Calculated properties

1. zirconium niobium nitride (Zr2NbN3) (P-3m1), C(N) defect (next to 6 Zr), 1 out of 12: PBE density of states N(E) averaged over approximately EF ± 0.4 eV 0.342 states/eV per atom
2. ZrHO (F-43m): TPSS (remark: doubtful) density of states N(E) averaged over approximately EF ± 0.4 eV 0.689 states/eV per atom
3. Hf2Ti4C3N3 (C2): r2SCAN density of states N(E) averaged over approximately EF ± 0.4 eV 0.294 states/eV per atom
4. B20 RhGe (P213), Sn substituting for Ge, 1 in 16: r2SCAN density of states N(E) averaged over approximately EF ± 0.4 eV 0.275 states/eV per atom
5. cobalt nickel antimonide (Co3Ni3Sb2) (P4mm): WC density of states N(E) averaged over approximately EF ± 0.4 eV 0.875 states/eV per atom, maximum local spin moment 0.522 μB
6. TiZrS2Se2 (P-3m1), neutral V(Zr) defect, 24 atoms per supercell: LDA density of states N(E) averaged over approximately EF ± 0.4 eV 0.556 states/eV per atom
7. ordered Sn0.375Ge0.625 (Amm2), neutral Cu(i) defect, 32 atoms per supercell: PBEsol density of states N(E) averaged over approximately EF ± 0.4 eV 0.170 states/eV per atom
8. hexagonal tantalum diboride, +0.75% biaxial strain in the (0001) plane: PBEsol density of states N(E) averaged over approximately EF ± 0.4 eV 0.322 states/eV per atom
9. CuZnO2 (R3m): MS2 density of states N(E) averaged over approximately EF ± 0.4 eV 0.618 states/eV per atom
10. NbWSe4 (P-3m1), As substituting for Se (site 4 of 4), 1 in 24: GFN1-xTB (tight binding) density of states N(E) averaged over approximately EF ± 0.4 eV 0.643 states/eV per atom
11. platinum silicide (Pt2Si3) (P6_3/mmc), Fe(Pt) defect, 1 out of 12: r2SCAN density of states N(E) averaged over approximately EF ± 0.4 eV 0.266 states/eV per atom
12. orthorhombic cobalt ditelluride (Pnnm): LDA density of states N(E) averaged over approximately EF ± 0.4 eV 0.764 states/eV per atom, maximum local spin moment 0.000 μB
13. Ta3Zr3Sn2 (Pmm2): PBE density of states N(E) averaged over approximately EF ± 0.4 eV 1.215 states/eV per atom
14. MnSb2Se4 (P-1): r²SCAN+rVV10 (remark: not the ground state) density of states N(E) averaged over approximately EF ± 0.4 eV 0.026 states/eV per atom, maximum local spin moment 4.394 μB
15. CuBiOTe (P4/nmm), neutral V(O) defect, 32 atoms per supercell: r2SCAN density of states N(E) averaged over approximately EF ± 0.4 eV 0.103 states/eV per atom
16. TaNb3N4 (P-6m2), W substituting for Ta, 1 in 4: LDA density of states N(E) averaged over approximately EF ± 0.4 eV 0.096 states/eV per atom
17. TiSnS2Te2 (P3m1), Sb(Sn) defect, 1 out of 4: r²SCAN+D3(BJ) density of states N(E) averaged over approximately EF ± 0.4 eV 0.400 states/eV per atom
18. titanium gallium oxide (TiGa3O6) (R3): PBEsol (remark: doubtful) density of states N(E) averaged over approximately EF ± 0.4 eV 0.327 states/eV per atom, spin polarization around the Fermi energy 88.38 %
19. intermetallic AgCuAl2 (Pmm2), In(Ag) defect, x_In = 12.5%: PBEsol density of states N(E) averaged over approximately EF ± 0.4 eV 0.297 states/eV per atom
20. Si3CGe2 (Cm), neutral Ge(Si) defect (next to 1 C), 30 atoms per supercell: PBEsol density of states N(E) averaged over approximately EF ± 0.4 eV 0.100 states/eV per atom
21. intermetallic MgGa3 (P6_3/mmc), neutral Mg(Ga) defect, 24 atoms per supercell: SCAN (remark: doubtful) density of states N(E) averaged over approximately EF ± 0.4 eV 0.393 states/eV per atom
22. tungsten rhenium oxide (WReO6) (Pmma), Cl(O) defect (site 5 of 5), 1 out of 24: PBEsol (remark: doubtful) density of states N(E) averaged over approximately EF ± 0.4 eV 0.158 states/eV per atom
23. MoRe3S4Te4 (R3m), Br(S) defect (next to 3 Re), 1 out of 8: r2SCAN density of states N(E) averaged over approximately EF ± 0.4 eV 0.190 states/eV per atom
24. ZrHfCN (P4/mmm), neutral V(C) defect, 32 atoms per supercell: PBE density of states N(E) averaged over approximately EF ± 0.4 eV 0.245 states/eV per atom
25. TiZrNTe2, 2D slab: PBEsol density of states N(E) averaged over approximately EF ± 0.4 eV 0.452 states/eV per atom
26. intermetallic TiNbRu4Al2 (R-3m), Ge(Al) defect, 1 out of 8: PBE (remark: doubtful) density of states N(E) averaged over approximately EF ± 0.4 eV 0.375 states/eV per atom
27. zirconium tantalum carbide (ZrTaC2) (R-3m), W(Ta) defect, x_W = 6.25%: PBE (remark: doubtful) density of states N(E) averaged over approximately EF ± 0.4 eV 0.299 states/eV per atom
28. copper manganese antimonide (CuMnSb) (I-4m2), Sn(Sb) defect, 1 out of 8: PBEsol density of states N(E) averaged over approximately EF ± 0.4 eV 0.394 states/eV per atom, total spin magnetic moment of the cell 0.061 μB, maximum local spin moment 3.819 μB
29. Ta2ReMoS8 (Cm): PBE+D3(BJ) (remark: doubtful) density of states N(E) averaged over approximately EF ± 0.4 eV 0.239 states/eV per atom
30. zinc-blende GaBi (F-43m), neutral Bi interstitial, 32-atom cell: AM05 density of states N(E) averaged over approximately EF ± 0.4 eV 0.152 states/eV per atom
31. ordered Hf0.75Zr0.25N (P4/mmm), neutral V(Zr) defect, 32 atoms per supercell: PBE density of states N(E) averaged over approximately EF ± 0.4 eV 0.265 states/eV per atom
32. RuCoNiAl (F-43m), neutral Al-on-Ni antisite, 32-atom cell: PBEsol density of states N(E) averaged over approximately EF ± 0.4 eV 1.128 states/eV per atom, spin polarization around the Fermi energy -10.82 %, total spin magnetic moment of the cell 11.99 μB, maximum local spin moment 0.949 μB